Calculated properties

Task: estimate the r2SCAN+rVV10 result for the band of the Al-O stretch of OH bonded to Al (mixed with the bend of OH bonded to Al; 3 modes per cell) at the reacting site before the step O-H* + Hf(NMe2)4 → O-Hf(NMe2)3* + HNMe2 on saturated AlN(10-10) with one Al–OH bond per topmost Al and one N–H bond per topmost N (computational cell 0.9 nm² in area).
Answer: mean length of the stretching bonds 1.735 Å, Cartesian force constant between the bond's two atoms (along the bond) 19.3 eV/Å² and share of the named motion in the band 70 %

Q: What does r2SCAN meta-GGA give for interstitial B in NbSi2 in P6222 (most stable site, B next to 4 Si and 4 Nb)?
A: The vibrational energy ħω of B in the fixed host (lowest of three modes) is 64 meV, the vibrational energy ħω of B in the fixed host (middle of three modes) is 75 meV and the vibrational energy ħω of B in the fixed host (highest of three modes) is 83 meV.

Q: What does PBEsol on HSE06 geometries give for the nitrogen-zirconium pair (N_O–Zr_Hf) in monoclinic HfO2 (charge 0, spin 1/2, on the O site with 3 Hf at a mean 2.08 Å, about C1 symmetry, nucleus: Hf with 6 O at 2.04 to 2.23 Å and 1 N at 2.10 Å, 2.1 Å from the atom with the most spin) (remark: this charge is never the stable one)?
A: The net spin on the atom (in its Voronoi cell) is -0.001 electrons.

Q: What does DD-PBE0 give for the F_O defect in amorphous InGaZnO4 (O site coordinated by one Zn (1.97 Å), one Ga (2.01 Å) and two In (2.11, 2.54 Å) in the pristine host) (remark: a learned potential made the glass; not checked against measurements; one site in one model)?
A: The Fermi level, counted upwards from the conduction band minimum, at which the ion takes two electrons and parts into a neutral O vacancy and a distant ion (charge +1) is 0.11 eV.